Simulation summary

formula	space group	system	functional	change in total cell magnetisation on addition of one sulfur atom [μB]
ordered Hf0.75Zr0.25N	P63/mmc, #194	interstitial S atom	r²SCAN	0.00
HfTaN2	Pbcm	interstitial S	r²SCAN	0.00
zirconium tantalum carbide (Zr2Ta2C3)	C2/m, #12	interstitial S atom	r²SCAN	0.00
hafnium gallium carbide (Hf3GaC)	Cmcm, #63	interstitial S atom	r²SCAN	0.00
Zr2AlC MAX phase	P63/mmc	interstitial S	r²SCAN	0.00
zirconium niobium carbide (ZrNbC2)	R-3m, #166	interstitial S atom	r²SCAN	0.00
Ir3Si2	P-3m1	interstitial S	r²SCAN	0.00
Ca1 Ni1 O9 P2 V1	Pnma, #62	interstitial S atom	r2SCAN+U	0.00
vanadium carbide (V3C2)	Cmcm, #63	interstitial S atom	r²SCAN	0.00
Rb-Ag-Al compound RbAg3Al2	Cmcm, #63	interstitial S atom	r²SCAN	0.00
yttrium silicide (Y4Si3)	I-43d, #220	interstitial S atom	r²SCAN	0.00
zirconium molybdenum nitride (ZrMoN)	P4/nmm, #129	interstitial S atom	r²SCAN	0.00